{"compound": "HfAl2O5 glass", "system": "reaction Al-O + H2O → Al-OH + H-O of one molecule with one Al-O bond, at one 1.73 Å bond picked for a low transition state and for a low product, with the attacked Al bonded to 4 O, and the leaving O to 3 Al at angles of 116° and 125° to the bond", "method": "r²SCAN+rVV10", "remark": "a learned potential made the glass; the molecule falls apart with next to no barrier; the attacked bond doesn't fully break", "calculated zone-center band gap of the reacted supercell [eV]": 4.78}
{"compound": "Si(OSiH3)2(NH2)–OSiH3 molecule in water", "system": "before any attack on the bond shown by the dash", "method": "B3LYP-D4/C-PCM", "Si-O bond distance (bond to the leaving group) [Å]": 1.636}
{"compound": "hydroxylated α-cristobalite SiO2(101) (single silanols, 4.9 OH/nm²)", "system": "N atom (in C5H9N2, which has no bond to the surface; bonded to 3 C; one of 2 alike) of reacted 1,3-dimethylimidazol-2-ylidene (turned into C5H9N2 (with H from the slab, with no bond to the surface)), coverage 0.61 per nm²", "method": "PBEsol ΔSCF on r²SCAN+rVV10 geometries", "remark": "not checked against measurements; other products may be lower", "core-level N 1s binding-energy shift (relative to N bonded to 3 C in gaseous IMe) [eV]": 1.76}
{"compound": "Mo", "space_group": "Im-3m", "system": "Ni migration by the vacancy mechanism, on Mo's site, paired with a vacancy of Mo", "method": "PBEsol on r²SCAN geometries", "remark": "the same calculation in r2SCAN missed its lab check on differences between solutes", "Ea for diffusion, equilibrium cv [eV]": 3.81, "diffusion activation energy at constant vacancy concentration [eV]": 0.83}
{"compound": "reaction in water in which HF, acting with HCl, cleaves the Si–O bond of a Si(OH)3-OSiH3 cluster used to model SiO2", "system": "3 further explicit waters, etchant at 1 mol/L, its parts already together, associative path", "method": "PBE0-D3(BJ)/SMD//B3LYP-D4", "remark": "this method missed its lab check; the change with temperature is unreliable", "log10 of the Eyring rate constant per bond (s⁻¹) at 80 °C and 1 M preassociated etchant": 2.3}
{"compound": "InGaZnO4 (amorphous, quench rate = 270 K/ps)", "system": "Zn atom (bonded to 4 O; 2.97 Å from the defect) at an O vacancy (charge +2; the missing O was bonded to 1 In and 2 Ga; nearest metals Ga at 2.1 Å, In at 2.2 Å, Ga at 2.4 Å, Zn at 3.0 Å and Ga at 3.0 Å)", "method": "HSE06 on r²SCAN geometries", "remark": "such values missed their lab check; a learned potential made the glass; includes a lasting rearrangement of the glass", "⁶⁷Zn quadrupole coupling C_Q (eQV_zz/h) [MHz]": 9.9}
{"compound": "supported Al_5 cluster on bare GaN(10-10)", "system": "lowest heaped or upright form", "method": "r²SCAN+rVV10", "min. d(Al–Al), intracluster [Å]": 2.52, "nearest-neighbor distance to a surface N atom [Å]": 1.85, "cluster net spin magnetic moment from Hirshfeld analysis [μ_B]": 0.3, "cluster adhesion energy referenced to the unrelaxed gas-phase cluster in its supported shape (positive means bound) [eV]": 9.78}
{"compound": "gas-phase dissociative ionization e⁻ + InMe(nPr) → In(nPr)⁺ + CH3 + 2 e⁻", "method": "B2GP-PLYP-D3(BJ)//ωB97X-D3(BJ)", "remark": "not checked against measurements", "thermodynamic threshold energy at 0 K [eV]": 7.86}
{"compound": "Ir(111) surface with a 1/4 ML (2×2) oxygen overlayer in fcc hollow sites", "system": "surface Ir atom (bonded to 9 Ir, and to 2 C of the adsorbate; 1.0 Å below the adsorbate-free surface's top heavy atom) beside intact adsorbed C2H4, coverage 0.98 per nm²", "method": "r²SCAN ΔSCF on r²SCAN+rVV10 geometries", "binding energy of the Ir 4f7/2 photoemission line (zero at the Fermi level, calibrated using one measured line) [eV]": 60.51, "Ir 4f7/2 BE shift from the substrate signal [eV]": -0.30, "initial-state contribution to the Ir 4f7/2 core-level shift relative to the substrate peak [eV]": -0.52, "final-state contribution to the Ir 4f7/2 core-level shift relative to the substrate peak [eV]": 0.22}
{"compound": "amorphous mixed oxide of indium, gallium and zinc in the atomic proportions 1:1:4", "system": "Ga atom (neighbours O at 1.80, 1.80, 1.82 and 1.92 Å; nearest metal Zn at 2.91 Å; 2.46 Å from the defect) at interstitial H (charge +1; as a hydroxyl; nearest metals Ga at 2.5 Å, Zn at 2.5 Å, Zn at 2.5 Å, Zn at 2.6 Å and Zn at 2.9 Å)", "method": "r²SCAN", "remark": "not checked against measurements; a learned potential made the glass; without the cell's charged background, about 0.2 eV higher per unit of positive charge; with the core hole its sign may differ", "initial-state gallium 1s core-electron binding energy minus its mean value in the film without defects [eV]": 0.04, "initial-state Ga 1s core-level binding energy shift relative to the same atom in the defect-free structure [eV]": 0.60}
{"compound": "AlN(10-10) surface with one NH2 bonded to each topmost Al atom and one H to each topmost N atom", "system": "reaction N-H* + BCl3 → N-BCl2* + HCl (first ligand exchange), 0.93 nm² cell", "method": "rev-vdW-DF2//r²SCAN+rVV10", "remark": "not checked against measurements", "energy of adsorption of the unreacted species (exothermic taken as negative) [eV]": -1.56, "net energy change from isolated reactants to isolated products [eV]": -0.37, "ΔE_rxn (separated reactants → separated products, best site found) [eV]": -1.13, "E(adsorbed products before desorption) − E(separated reactants) [eV]": -1.49, "desorption energy of the gas-phase product [eV]": 1.11}
{"compound": "titanium monocarbide", "space_group": "Fm-3m", "system": "interstitial Cu (Cu_i) diffusion", "method": "HSE06 on r²SCAN geometries", "remark": "not checked against measurements; a hybrid on so coarse a k-mesh is unreliable in a metal", "barrier to long-range 3D migration [eV]": 2.11}
{"compound": "Al at the coincidence interface of Mo(110) with bcc Ta(110)", "system": "substituting on the most compressed Mo site, one solute atom per 0.63 nm², matched at 9:8 surface cells, rotated by 19.5°, Ta strained by 1.1% and 1.1%", "method": "r²SCAN", "remark": "not checked against measurements; an idealized interface, with no sites tried inside the Ta; an atom of the conductor has entered the other material", "segregation energy relative to a substitutional site in bulk Mo (negative = favorable segregation) [eV]": 0.13}
{"compound": "GeO2 glass", "system": "reaction Ge-O + HF → Ge-F + H-O of one molecule with one Ge-O bond, at one 1.76 Å bond picked as typical, with the attacked Ge bonded to O at 1.75, O at 1.76, O at 1.77 and O at 1.77 Å, and the leaving O to 2 Ge at an angle of 126° to the bond", "method": "r²SCAN+rVV10", "remark": "this method missed its lab check on reaction energies; a learned potential made the glass; the attacked bond doesn't fully break", "Gibbs energy of reaction ΔrG (25 °C, all partial pressures 1 bar) [eV]": 0.28, "Gibbs energy of reaction ΔrG (400 °C, all partial pressures 1 bar) [eV]": 0.85, "Gibbs energy of reaction ΔrG (900 °C, all partial pressures 1 bar) [eV]": 1.58}
{"compound": "gallium(III) arsenide", "space_group": "F-43m", "system": "Li interstitial at the (111) ISF, charge +1", "method": "r²SCAN (VASP)", "remark": "a relaxation didn't converge", "lithium Bader net charge at the most energetically favourable site within the fault [e]": 0.9, "distance from Li to its nearest As neighbour at the most energetically favourable site in the fault [Å]": 2.660, "net atomic charge of Li from Bader analysis, far from the fault [e]": 0.9, "smallest lithium–arsenic separation well away from the fault [Å]": 2.501}
{"compound": "unfunctionalized (10-10) face of ZnO in the wurtzite structure", "system": "Mo atom (in ClMoO2; bonded to 2 O and Cl, and to 2 O of the surface) of the adsorbed product of the step MoO2Cl2 → MoO2Cl* + Cl*, coverage 0.75 per nm²", "method": "r²SCAN ΔSCF on r²SCAN+rVV10 geometries", "remark": "its lab check passed, but had no case like this; its calibration, in a metal, may not carry over; the product may have lower forms; less sure, as electrons probably drifted into a level that the hole pulls down; functionals disagree widely; less sure for a transition metal in a compound", "Mo 3d5/2 core-electron binding energy (CEBE) from the adsorbate-free substrate's vacuum level on a scale anchored to one measured line [eV]": 237.59}